Computed values

In$_2$O$_3$ in the amorphous phase, In atom (bonded to 6 O at 2.07 to 2.37 Å), defect-free, quenched sample 6 by r2SCAN with semicore states (remark: such values missed their lab check, which had only other elements; a learned potential made the glass) => ¹¹⁵In nuclear quadrupole coupling constant (C_Q) -137 MHz
amorphous indium-zinc oxide (2:1 In:Zn), In atom (bonded to 5 O and 1 H; to 5 O without the defect; 2.12 Å from the defect) at an O vacancy holding one H (charge +1; as H on metal; the missing O was bonded to 3 In and 1 Zn; nearest metals In at 2.3 Å, In at 2.4 Å, In at 2.4 Å, Zn at 2.7 Å and In at 2.9 Å) by LAK on r2SCAN geometries (remark: such values missed their lab check, which had only other elements; a learned potential made the glass; the structure isn't a minimum in HSE06; includes a lasting rearrangement of the glass) => ¹¹⁵In nuclear quadrupole coupling constant (C_Q) -176 MHz